Formula & System & Method & Remark & Etch product desorption energy [eV] \\
\hline
amorphous HfO$_{2}$ film surface carrying 6.7 fluorine atoms per nm² & reaction Hf(py)* + 4 F* → Hf vacancy + HfF4(py)(g) (py = pyridine) at a top Hf atom (originally bonded to 5 F and 1 O), 1.19 nm² cell & RPBE//r2SCAN+rVV10 & not checked against measurements; a state may be metastable; one patch of a glass that a learned potential made; the surface is metastable, as it has a lower form & 0.92 \\
α-AlF3(01-12) at its fivefold site & reaction Al(en)* + 3 F* → Al vacancy + AlF3(en)(g) (en = ethylenediamine) at a top Al atom (originally bonded to 5 F), 1.92 nm² cell & HSE06-D3(BJ)//r2SCAN+rVV10 & not checked against measurements & 6.33 \\
bare amorphous Al2O3 & reaction Al(OCH3)3* + 3 H* (on O) → Al vacancy holding 3 H + Al(OCH3)3(g) at a top Al atom (originally bonded to 3 O), 1.11 nm² cell & ωB97M-V//r2SCAN+rVV10 & not checked against measurements; one patch of a glass that a learned potential made & 4.31 \\
ZnO(10$\bar{1}$0) (wurtzite, P6_3mc, bare surface) & reaction ZnCl2(NMe3)2* + 2 H* (on O) → Zn vacancy holding 2 H + ZnCl2(NMe3)2(g) at a top Zn atom (originally bonded to 3 O), 1.34 nm² cell & r2SCAN+rVV10 & not checked against measurements; a state may be metastable & 2.75 \\
fluorinated β-Ga$_{2}$O$_{3}$(010) with 11.6×10¹⁴ F/cm² & reaction Ga(Me2amd)3* → Ga vacancy + Ga(Me2amd)3(g) (Me2amd = N,N'-dimethylacetamidinate) at a top Ga atom (originally bonded to 3 F and 2 O), 1.37 nm² cell & RPBE//r2SCAN+rVV10 & not checked against measurements; a state is an ion pair, not a neutral adsorbed molecule; a state may be metastable; the surface is metastable, as it has a lower form & 1.74 \\
β-ZrF$_{4}$(100) carrying one extra ZrF$_{4}$ formula unit & reaction ZrCl4* → ZrCl4(g) at the added Zr atom (originally bonded to 6 F), 1.54 nm² cell & ωB97M-V//r2SCAN+rVV10 & not checked against measurements; a state may be metastable & 1.47 \\
HfF4(100) & reaction Hf(CF3COO)* + 3 F* → Hf vacancy + HfF3(CF3COO)(g) at a top Hf atom (originally bonded to 6 F), 1.52 nm² cell & RPBE//r2SCAN+rVV10 & not checked against measurements & 0.78 \\
NiCl2(10-14) & reaction Ni(PF3)2* + 2 Cl* → Ni vacancy + NiCl2(PF3)2(g) at a top Ni atom (originally bonded to 5 Cl), 1.44 nm² cell & r2SCAN+rVV10 & not checked against measurements; another spin state is close in energy & 1.98 \\
amorphous-state ZrF$_{4}$ & reaction Zr(acac)* + 3 F* → Zr vacancy + ZrF3(acac)(g) at a top Zr atom (originally bonded to 6 F), 1.39 nm² cell & r2SCAN+rVV10 & not checked against measurements; one site of one small amorphous model & 3.47 \\
MgCl$_{2}$(10$\bar{1}$4) slab & reaction Mg(py)* + 2 Cl* → Mg vacancy + MgCl2(py)(g) (py = pyridine) at a top Mg atom (originally bonded to 5 Cl), 1.56 nm² cell & RPBE//r2SCAN+rVV10 & not checked against measurements & 1.48 \\
fluorinated monoclinic HfO$_{2}$($\bar{1}$11) surface at a F coverage of 18.3 nm⁻² & reaction Hf(OCH3)2* + 2 F* → Hf vacancy + HfF2(OCH3)2(g) at a top Hf atom (originally bonded to already come out onto the surface, 6.3 Å from its site, and has 6 F), in a rebuilt form of the surface, 1.31 nm² cell & ωB97M-V//r2SCAN+rVV10 & not checked against measurements; includes a rearrangement of the surface; the surface has many rebuilt forms, and lower ones may exist; the surface is metastable, as it has a lower form & 3.51 \\